DFT results

Task: estimate the r2SCAN+SOC result for PtMgIn in F-43m, #216 (remark: doubtful).
Answer: mixing energy relative to PtIn2 and PtMg2 in the Fm-3m structure -52.43 meV per atom